According to PBE, SnIn in Imma (remark: doubtful: it includes the strain energy of another functional's geometry) has a ΔE_f of 0.0 eV atom⁻¹. At the PBEsol level, Zr2LaKSe6 in P4/mmm shows a ΔE_f of -1.3 eV atom⁻¹. According to PBE, Ni8Co12B6Sb3 in Fm-3m has a ΔE_f of -0.2 eV atom⁻¹. According to PBE, L10 FeNi (P4/mmm symmetry prior to optimization) has a ΔE_f of -0.1 eV atom⁻¹.